[r2SCAN meta-GGA] rhombohedral Na₂Nb₂MoS₆ (No. 155): field gradient Vzz (S) = 3.62 ×10²¹ V/m², field gradient's asymmetry (S) = 0.79, quadrupole coupling size (S) = 6.08 MHz, highest NQR line (S) = 3.34 MHz
[r2SCAN meta-GGA] orthorhombic Sc₂HfCo₂ (No. 65): field gradient Vzz (Sc) = 0.88 ×10²¹ V/m², field gradient's asymmetry (Sc) = 0.92, quadrupole coupling size (Sc) = 4.68 MHz, highest NQR line (Sc) = 0.911 MHz, field gradient Vzz (Hf) = -1.36 ×10²¹ V/m², field gradient's asymmetry (Hf) = 0.11
[r2SCAN meta-GGA] tetragonal BaAu₂GaSn (No. 129): field gradient Vzz (Ba) = 0.86 ×10²¹ V/m², field gradient's asymmetry (Ba) = 0.00, quadrupole coupling size (Ba) = 4.92 MHz, highest NQR line (Ba) = 2.46 MHz, field gradient Vzz (Ga) = -0.84 ×10²¹ V/m², field gradient's asymmetry (Ga) = 0.00
[r2SCAN meta-GGA] trigonal cesium hexafluorohafnate (Cs₂HfF₆) (No. 164): field gradient Vzz (Cs) = -0.83 ×10²¹ V/m², field gradient's asymmetry (Cs) = 0.00, quadrupole coupling size (Cs) = 0.069 MHz, highest NQR line (Cs) = 0.015 MHz, field gradient Vzz (Hf) = 9.44 ×10²¹ V/m², field gradient's asymmetry (Hf) = 0.00
[r2SCAN meta-GGA] monoclinic Pr₃Si₂S₈Cl (No. 15): field gradient Vzz (Si) = -0.86 ×10²¹ V/m², field gradient's asymmetry (Si) = 0.10, field gradient Vzz (Cl) = -6.11 ×10²¹ V/m², field gradient's asymmetry (Cl) = 0.02, quadrupole coupling size (Cl) = 12.1 MHz, highest NQR line (Cl) = 6.04 MHz
[r2SCAN meta-GGA] orthorhombic Mg₃PtIn (No. 59): field gradient Vzz (In) = 12.7 ×10²¹ V/m², field gradient's asymmetry (In) = 0.50, quadrupole coupling size (In) = 237 MHz, highest NQR line (In) = 38.7 MHz
[r2SCAN+rVV10] Y3AsTe2 (P-3m1): field gradient Vzz (As) = 0.60 ×10²¹ V/m², field gradient's asymmetry (As) = 0.00, quadrupole coupling size (As) = 4.51 MHz, highest NQR line (As) = 2.26 MHz, field gradient Vzz (Te) = 2.14 ×10²¹ V/m², field gradient's asymmetry (Te) = 0.00
[r2SCAN meta-GGA] orthorhombic ScNiZn (No. 63): field gradient Vzz (Sc) = 1.45 ×10²¹ V/m², field gradient's asymmetry (Sc) = 0.24, quadrupole coupling size (Sc) = 7.72 MHz, highest NQR line (Sc) = 1.64 MHz, field gradient Vzz (Ni) = 1.37 ×10²¹ V/m², field gradient's asymmetry (Ni) = 0.02
[r2SCAN meta-GGA] rhombohedral CaMg₂Zn₂Sn₂ (No. 166): field gradient Vzz (Ca) = -0.12 ×10²¹ V/m², field gradient's asymmetry (Ca) = 0.00, quadrupole coupling size (Ca) = 0.123 MHz, highest NQR line (Ca) = 0.026 MHz, field gradient Vzz (Mg) = 0.12 ×10²¹ V/m², field gradient's asymmetry (Mg) = 0.00
[r2SCAN meta-GGA] monoclinic Fe₂Ni (No. 12): field gradient Vzz (Ni) = 1.80 ×10²¹ V/m², field gradient's asymmetry (Ni) = 0.41, quadrupole coupling size (Ni) = 7.03 MHz, highest NQR line (Ni) = 3.61 MHz
[r2SCAN+rVV10] monoclinic K₂Ga₂Se₃ (No. 12): field gradient Vzz (Ga) = -8.02 ×10²¹ V/m², field gradient's asymmetry (Ga) = 0.03, quadrupole coupling size (Ga) = 33.2 MHz, highest NQR line (Ga) = 16.6 MHz
[r2SCAN meta-GGA] monoclinic NbPd₂Pt₂ (No. 12): field gradient Vzz (Nb) = 3.17 ×10²¹ V/m², field gradient's asymmetry (Nb) = 0.94, quadrupole coupling size (Nb) = 24.5 MHz, highest NQR line (Nb) = 3.78 MHz, field gradient Vzz (Pd) = -3.35 ×10²¹ V/m², field gradient's asymmetry (Pd) = 0.68
[r2SCAN meta-GGA] monoclinic Sc₂Se₂S (No. 12): field gradient Vzz (Se) = 4.58 ×10²¹ V/m², field gradient's asymmetry (Se) = 0.11, field gradient Vzz (S) = 2.03 ×10²¹ V/m², field gradient's asymmetry (S) = 0.71, quadrupole coupling size (S) = 3.41 MHz, highest NQR line (S) = 1.84 MHz
[r2SCAN meta-GGA] tetragonal BaFe₂Se₄ (No. 87): field gradient Vzz (Se) = -10.4 ×10²¹ V/m², field gradient's asymmetry (Se) = 0.24
[r2SCAN+rVV10] orthorhombic RbYbInSe₃ (No. 63): field gradient Vzz (Rb) = -0.80 ×10²¹ V/m², field gradient's asymmetry (Rb) = 0.21, quadrupole coupling size (Rb) = 2.57 MHz, highest NQR line (Rb) = 1.29 MHz, field gradient Vzz (In) = -10.1 ×10²¹ V/m², field gradient's asymmetry (In) = 0.53
[r2SCAN meta-GGA] monoclinic SrAgGe₂ (No. 11): field gradient Vzz (Sr) = -1.70 ×10²¹ V/m², field gradient's asymmetry (Sr) = 0.99, quadrupole coupling size (Sr) = 12.6 MHz, highest NQR line (Sr) = 1.91 MHz, field gradient Vzz (Ag) = 7.24 ×10²¹ V/m², field gradient's asymmetry (Ag) = 0.31